formula; space group; case; method; density of states within about 0.4 eV of the Fermi level [states/eV per atom]; spin polarisation near the Fermi level [%]; largest spin moment on one atom [μB]
W-Pt-Cu compound WPt9Cu2; P4/mmm; Fe_Cu, 1/8 substitution; r2SCAN+rVV10; 0.821; -0.13; 3.610